DFT results

Task: estimate the hybrid DFT (HSE06) result for Sb on the Si site (site 2 of 2) in MgBeSi2P4 (space group #82) (substitution level 1/10) (remark: doubtful: it includes the strain energy of another functional's geometry).
Answer: substitution energy E_sub 2.08 eV

Q: What does PET-MAD-S 1.6 (machine-learned potential) give for Ir on the Nb site in palmierite-type Ba3Nb2O8 (substitution level 1/4)?
A: The substitution energy E_sub is 9.54 eV.

Q: What does r2SCAN+SOC give for Sn substituting for In (site 3 of 4) in LaY2In9 (space group P4/mmm) (1 in 18) (remark: doubtful: it includes the strain energy of another functional's geometry)?
A: The substitution energy E_sub is 0.14 eV.

Q: What does DFT (r2SCAN) give for Sb on the Se site in ordered ZnSe0.5Te0.5 (space group #115) (substitution level 1/8)?
A: The substitution energy E_sub is 2.25 eV.

Q: What does hybrid DFT (HSE06) give for Co on the Te site in α-tellurium dioxide (space group #92) (substitution level 1/8) (remark: doubtful: it includes the strain energy of another functional's geometry)?
A: The substitution energy E_sub is 1.74 eV.

Task: estimate the r2SCAN+D3(BJ) result for As on the S site (site 4 of 6) in ordered SnS1.5Se0.5 (space group #156) (substitution level 1/18).
Answer: substitution energy E_sub 2.16 eV

Q: What does DFT (r2SCAN) give for Al substituting for Pt (site 2 of 3) in Y2Pt4NiGa3 (space group C222) (1 in 12)?
A: The substitution energy E_sub is 1.00 eV.

Task: estimate the r2SCAN+rVV10 result for Mg on the Bi site (next to 6 Te) in Bi3Te2S (space group #164) (substitution level 1/18) (remark: doubtful).
Answer: substitution energy E_sub -1.34 eV

Q: What does SevenNet-l3i5 (machine-learned potential) give for Lu on the Sb site in SnSb2Te4 (space group #166) (substitution level 1/8) (remark: doubtful: it includes the strain energy of another functional's geometry)?
A: The substitution energy E_sub is -2.73 eV.

Task: estimate the DFT (LDA) result for Cu on the Pt site in PtGaGe (space group #216) (substitution level 1/8) (remark: doubtful: it includes the strain energy of another functional's geometry).
Answer: substitution energy E_sub 1.41 eV

Q: What does DFT-PBEsol give for Bi on the As site in BaNbNiAs2 (space group #119) (substitution level 1/10)?
A: The substitution energy E_sub is 1.61 eV.

Task: estimate the MACE-MPA-0 (machine-learned potential) result for Zn on the Al site (next to 6 Cu) in TiCu7Al5 (space group #5) (substitution level 1/10).
Answer: substitution energy E_sub 0.48 eV

Task: estimate the DFT (LDA) result for Tl substituting for Hg in Cd3Hg2S3Se2 (space group C2) (1 in 6) (remark: doubtful: it includes the strain energy of another functional's geometry).
Answer: substitution energy E_sub 0.47 eV

Task: estimate the r2SCAN+rVV10 result for N on the S site (site 6 of 10) in ZrTi2Sn2S10 (space group #156) (substitution level 1/30).
Answer: substitution energy E_sub 2.79 eV

Q: What does r2SCAN+D3(BJ)+SOC give for Bi on the Sn site (site 2 of 2) in ZrNbSn2S8 (space group #6) (substitution level 1/8) (remark: doubtful: it includes the strain energy of another functional's geometry)?
A: The substitution energy E_sub is 0.72 eV.

Task: estimate the DFT-PBEsol result for Bi on the Pb site in La3PbC (space group #166) (substitution level 1/7).
Answer: substitution energy E_sub -0.47 eV

Task: estimate the DFT (r2SCAN) result for Pd on the Au site (next to 4 Al and 9 Au) in Au7Al5 (space group #12) (substitution level 1/21).
Answer: substitution energy E_sub -0.92 eV

Task: estimate the vdW-DF3-opt1 result for Ta on the Hf site in hafnium tritelluride (space group #11) (substitution level 1/8) (remark: doubtful: it includes the strain energy of another functional's geometry).
Answer: substitution energy E_sub 1.44 eV

Task: estimate the DFT-PBEsol result for Ru on the Co site in La6IrCo (space group #148) (substitution level 1/4).
Answer: substitution energy E_sub -0.39 eV

Task: estimate the GAM result for B substituting for Zn in MgSc4ZnO8 (space group R3m) (1 in 4) (remark: doubtful: it includes the strain energy of another functional's geometry).
Answer: substitution energy E_sub 1.90 eV

Q: What does r2SCAN+rVV10 give for Mn on the Ir site (site 1 of 3) in La2TiIr4Ge3 (space group #21) (substitution level 1/12)?
A: The substitution energy E_sub is 0.87 eV.

Q: What does DFT (LDA) give for Si on the Ga site (site 2 of 2) in ordered Sc0.375In0.375Ga0.25N (space group #10) (substitution level 1/4) (remark: doubtful: it includes the strain energy of another functional's geometry)?
A: The substitution energy E_sub is -0.12 eV.

Q: What does WC give for P on the Te site (site 2 of 2) in ordered CdSe0.2Te0.8 (space group #119) (substitution level 1/12) (remark: doubtful: it includes the strain energy of another functional's geometry)?
A: The substitution energy E_sub is 1.24 eV.

Q: What does r2SCAN+rVV10 give for Re on the Hf site in hafnium germanate (space group #88) (substitution level 1/10)?
A: The substitution energy E_sub is 9.52 eV.

Q: What does PET-OMat-S (machine-learned potential) give for Sc on the Zr site (next to 1 Al, 12 Ni and 3 Zr) in Zr3Ni8Al (space group #8) (substitution level 1/9)?
A: The substitution energy E_sub is -0.14 eV.

Task: estimate the DFT (r2SCAN) result for Ga substituting for In in Sc3AuIn2 (space group P4/mmm) (1 in 8).
Answer: substitution energy E_sub -0.14 eV

Task: estimate the MACE-MPA-0 (machine-learned potential) result for Sn on the Ga site in Zr3Ru4Ga (space group #166) (substitution level 1/4).
Answer: substitution energy E_sub 0.20 eV

Task: estimate the PET-MAD-S 1.6 (machine-learned potential) result for Sb on the Sn site in SnGe5SeTe5 (space group #1) (substitution level 1/4).
Answer: substitution energy E_sub 0.77 eV

Task: estimate the vdW-DF-cx result for Ta on the Ti site (5-fold site) in Ti5P3 (space group #193) (substitution level 1/20) (remark: doubtful: it includes the strain energy of another functional's geometry).
Answer: substitution energy E_sub 0.77 eV

Q: What does DFT-PBEsol give for O on the F site (next to 1 Zn) in Fr2ZnF4 (space group #139) (substitution level 1/20)?
A: The substitution energy E_sub is 3.97 eV.

Task: estimate the DFT-PBEsol result for Cu on the Co site in CoNiSi4 (space group #59) (substitution level 1/4) (remark: doubtful).
Answer: substitution energy E_sub 2.27 eV

Task: estimate the vdW-DF3-opt2 result for Cs on the Ba site in BaRhCu2 (space group #160) (substitution level 1/8) (remark: doubtful: it includes the strain energy of another functional's geometry).
Answer: substitution energy E_sub 1.69 eV